* formation of NH2* and CH* from CHNH2* on (10-11)-oriented hexagonal MoSi2 with a terminating Si layer: optB88-vdW//rev-vdW-DF2 (remark: the same calculation in rev-vdW-DF2 missed its lab check) reaction barrier measured from the adsorbed reactant 0.63 eV
* SiCl2F2* → SiCl2F* + F* on the Si-terminated CoSi2(111) surface: RPBE//rev-vdW-DF2 (remark: the reactant is unbound in this method, so this means little) reaction barrier measured from the adsorbed reactant 1.36 eV
* reaction Rh(acac)* → Rh* + acac* on Rh(211), acac: acetylacetonate: optB88-vdW//rev-vdW-DF2 (remark: the same calculation in rev-vdW-DF2 missed its lab check) reaction barrier measured from the adsorbed reactant 0.52 eV
* SiClI2* → SiI2* + Cl* step on ruthenium/silicon-terminated CsCl-type RuSi(110): rev-vdW-DF2 (remark: this method missed its lab check; the saddle is mainly another motion than the bond's breaking) reaction barrier measured from the adsorbed reactant 1.09 eV
* loss of one H atom from adsorbed C2H6 to the Co/Si-terminated CoSi(100) surface, leaving C2H5* and H*: optB88-vdW//rev-vdW-DF2 (remark: the same calculation in rev-vdW-DF2 missed its lab check) reaction barrier measured from the adsorbed reactant 0.76 eV, ETS − E(gas-phase reactant) 0.36 eV
* the reaction NH2* → NH* + H* on Ni/Si-terminated NiSi(111): RPBE//rev-vdW-DF2 reaction barrier measured from the adsorbed reactant 1.03 eV
* BH3* dissociation to BH2* + H* on Br/Mo(110) with 6.2 Br atoms/nm², cell cross-section 1.12 nm^2: RPBE//rev-vdW-DF2 reaction barrier measured from the adsorbed reactant 0.17 eV, reverse activation barrier from the separately adsorbed products 0.44 eV, ΔEa,app (covered − clean), with gas-phase reference states 0.60 eV
* HCHO* → CH2* + O* on W(110): optB88-vdW//rev-vdW-DF2 (remark: the same calculation in rev-vdW-DF2 missed its lab check) reaction barrier measured from the adsorbed reactant 0.29 eV, ETS − E(gas-phase reactant) -2.09 eV
* reaction Ti(CH3NCH2)(N(CH3)2)* → Ti(N(CH3)2)* + CH3NCH2* on Al-terminated Al3Ti(110): optB88-vdW//rev-vdW-DF2 (remark: the same calculation in rev-vdW-DF2 missed its lab check; the program warned about an electronic state) reaction barrier measured from the adsorbed reactant 1.57 eV
* CH3NC(CH3)NCH* → CH3NC(CH3)NC* + H* on Ru(0001): optB88-vdW//rev-vdW-DF2 (remark: the same calculation in rev-vdW-DF2 missed its lab check) reaction barrier measured from the adsorbed reactant 0.63 eV
* reaction cyclo[CH2CH2CHCHCH]* → CpH* + H* on Si-terminated C49-TiSi2(021) (axes a < c < b): r2SCAN+rVV10//rev-vdW-DF2 (remark: the same calculation in rev-vdW-DF2 missed its lab check) reaction barrier measured from the adsorbed reactant 1.09 eV
* the reaction CHCCHCCH* → CHCCHCC* + H* on Al/Co-terminated CoAl(110): rev-vdW-DF2 (remark: this method missed its lab check) reaction barrier measured from the adsorbed reactant 0.84 eV